Simulation summary

Co2Ni3Si10 (R-3m, rhombohedral) was studied in PET-OMat-S (machine-learned potential), where its ΔEf equals -0.42 eV/atom.